DFT results

Crystal, System, Method, Remark, Quadrupole coupling C_Q of ⁷¹Ga [MHz]
melt-quenched amorphous InGaZnO4 (quench rate 3 K/ps), "Ga atom (bonded to 5 O; 1.60 Å from the defect) at an O vacancy holding one H (charge +1; as H on metal; the missing O was bonded to 3 Ga; nearest metals Ga at 1.6 Å, Ga at 2.1 Å, Ga at 2.7 Å, Ga at 2.8 Å and In at 3.3 Å)", LAK on r2SCAN geometries, such values missed their lab check; a learned potential made the glass; includes a lasting rearrangement of the glass, -9.1